Computed values

compound  system  functional  remark  result
clean (0001) surface of ruthenium  reaction Ti(NMe2)4 → C8H23N4Ti* + H* (by C-H scission; Ti(NMe2)4 = tetrakis(dimethylamido)titanium) at a full inhibitor layer of acetic acid (bound by AcOH → C2H3O2* + ½ H2; 7.6 per nm²), less one molecule per cell,, 1.57 nm² of surface per supercell  rev-vdW-DF2//r2SCAN+rVV10  not checked against measurements  apparent barrier (transition state vs. separated reactants) 0.97 eV; reaction barrier from the adsorbed state 1.46 eV; shift of the transition-state energy by the inhibitor, inhibited less uninhibited surface, each at its best site 3.62 eV
amorphous Si3N4 with 4.3 NH2 and 4.3 NH per nm²  reaction Ru(dmbd)(CO)3 → RuC9H10O3(NH2)* (in which the surface's Si-N bond parts, with what it took from the surface in brackets; Ru(dmbd)(CO)3 = tricarbonyl(2,3-dimethylbutadiene)ruthenium) at a full inhibitor layer of acetic acid (bound by AcOH + NH2* → C2H3O2* + NH3; 4.3 per nm²), less one molecule per cell,, 1.16 nm² cell  HSE06-D3(BJ)//r2SCAN+rVV10  not checked against measurements; an unconfirmed saddle; its edge-sharing tetrahedra may be unusually reactive; one patch of a glass that a learned potential made; the slab has a lower form  apparent barrier (transition state vs. separated reactants) 0.86 eV; reaction barrier from the adsorbed state 1.68 eV; shift of the transition-state energy by the inhibitor, inhibited less uninhibited surface, each at its best site -0.05 eV
clean (110) surface of tungsten  reaction HfCp(NMe2)3 → Hf(C5H5)(NMe2)2* + NMe2* (HfCp(NMe2)3 = (cyclopentadienyl)tris(dimethylamido)hafnium) at a full inhibitor layer of butanethiol (bound by BuSH → C4H9* + S* + ½ H2; 2.7 per nm²), 1.48 nm² of surface per supercell  rev-vdW-DF2//r2SCAN+rVV10  not checked against measurements; an unconfirmed saddle; the inhibitors move aside, over an unknown barrier  apparent barrier (transition state vs. separated reactants) 1.39 eV; reaction barrier from the adsorbed state 2.20 eV; shift of the transition-state energy by the inhibitor, inhibited less uninhibited surface, each at its best site 3.77 eV
clean (111) surface of copper  reaction [CH2S]H* + RuO4 → [CH2S]ORuO2(OH)* at a full inhibitor layer of methanethiol (bound by MeSH → CH3S* + ½ H2; 6.1 per nm²), 1.48 nm² of surface per supercell  optB88-vdW//r2SCAN+rVV10  not checked against measurements  apparent barrier (transition state vs. separated reactants) 0.15 eV; ΔE, separated reactants → adsorbed products -1.29 eV
non-crystalline SiOₓ of composition x = 1.75 (Si$_{40}$O$_{70}$ cell)  reaction Si-O + HF → Si-F + H-O of one molecule with one Si-O bond, single representative bond, d(Si–O) = 1.63 Å, ∠Si–O–Si = 147°, attacked Si bonded to 3 O + 1 Si, leaving O to 2 Si  rev-vdW-DF2 on r2SCAN+rVV10 geometries  barely checked against measurements; the glass is a bond-switching model; probably about 0.2 eV too low, to judge by coupled cluster on molecules; the attacked bond doesn't fully break  TS energy (relative to the isolated molecule and bare glass) 1.14 eV; activation energy E$_a$ from the lowest-energy pre-reaction state at the bond 1.40 eV
BPSG (Si$_{28}$B$_6$P$_4$O$_{75}$ model, Si:B:P = 14:3:2)  reaction Si-O + HF → Si-F + H-O of one molecule with one Si-O bond, single typical site: bond length 1.62 Å, Si under attack with 4 O neighbors, departing O with 2 Si neighbors and a bond angle of 143°  PBE0-D3(BJ) on r2SCAN+rVV10 geometries  barely checked against measurements; the glass is a bond-switching model; probably about 0.2 eV too low, to judge by coupled cluster on molecules; the highest of 2 saddles  TS energy (relative to the isolated molecule and bare glass) 1.09 eV; activation energy E$_a$ from the lowest-energy pre-reaction state at the bond 1.26 eV
amorphous Si$_{40}$O$_{40}$N$_{18}$C$_{10}$H$_{14}$ cell representing SiOCN with 11 at.% H  reaction Si-N + HF → Si-F + H-N of one molecule with one Si-N bond, for a single 1.73 Å bond selected for its low transition-state energy, attacked Si coordinated by 3 O and 1 N, leaving N by 1 H and 2 Si at 116° and 116° to that bond  rev-vdW-DF2 on r2SCAN+rVV10 geometries  barely checked against measurements; the glass is a bond-switching model; probably about 0.2 eV too low, to judge by coupled cluster on molecules; the highest of 2 saddles  TS energy (relative to the isolated molecule and bare glass) -0.09 eV; activation energy E$_a$ from the lowest-energy pre-reaction state at the bond 0.66 eV
amorphous SiO$_2$ with 4.1 OH per 100 Å² of surface  reaction [C4H7O2]* + MoCl5 → Cl* + [C4H7O2]MoCl4 at a full inhibitor layer of butanoic acid (bound by nPrCOOH + OH* → C4H7O2* + H2O; 3.4 per nm²), less one molecule per cell,, 1.45 nm² of surface per supercell  rev-vdW-DF2//r2SCAN+rVV10  not checked against measurements; one patch of a glass that a learned potential made; the slab has a lower form  apparent barrier (transition state vs. separated reactants) 0.82 eV; reaction barrier from the adsorbed state 1.84 eV; ΔE, separated reactants → adsorbed products -0.71 eV; E(separated products) − E(separated reactants) 0.14 eV